rev-vdW-DF2//r2SCAN+rVV10 run on α-cristobalite SiO2(101) with 4.9 Q3 silanols (single Si-OH) per nm², reaction O-AlMe2* + O → O-AlMe(CH2)* + OH (hydrogen abstraction by a radical; following O-H* + AlMe3 → O-AlMe2* + CH4; the grafted Al is bonded to one O and one OH of the surface), A = 1.63 nm² per surface cell (remark: not checked against measurements) finished: Ea from the adsorbed state = 0.04 eV, transition-state energy relative to the separated reactants = -0.67 eV
optB88-vdW//r2SCAN+rVV10 run on amorphous Si3N4 with 4.3 NH2 and 4.3 NH per nm², carrying the product of N-H* + Mo(NtBu)2(NMe2)2 → N-Mo(NtBu)2(NMe2)* + HNMe2, reaction Mo(NtBu)2(NMe2)* + H2 → MoH(NtBu)(NHtBu)(NMe2)*, A = 2.33 nm² per cell (remark: not checked against measurements; its edge-sharing tetrahedra may be unusually reactive; one patch of a glass that a learned potential made; the slab has a lower form) finished: activation barrier relative to the adsorbed state = 1.37 eV, transition-state energy relative to the separated reactants = 1.25 eV, energy of the adsorbed products relative to the separated reactants = 0.35 eV
HSE06-D3(BJ)//r2SCAN+rVV10 run on otherwise H-covered Si(001) with a (2×1) reconstruction, reaction NH3(g) → NH2* + H* (dissociative adsorption; NH2 goes to the Si atom and H to the Ge atom) at the two atoms of one dimer (bare Si and bare Ge), A = 2.36 nm² per surface cell (remark: r2SCAN+rVV10 missed its lab check on barriers) finished: Ea from the adsorbed state = 1.09 eV, transition-state energy relative to the separated reactants = -0.38 eV, reverse barrier = 1.63 eV
rev-vdW-DF2//r2SCAN+rVV10 run on Si(110), with one H on each top Si atom, etch step (*Si)(*SiH)2SiCl + HCl(g) → (*Si)(*SiH)SiCl2 + *SiH2 (HCl breaking the Si-Si chain bond), 1.25 nm² cell (remark: r2SCAN+rVV10 missed its lab check on barriers) finished: Ea (from the adsorbed state) = 1.90 eV, transition-state energy relative to the separated reactants = 1.70 eV, reverse barrier = 0.87 eV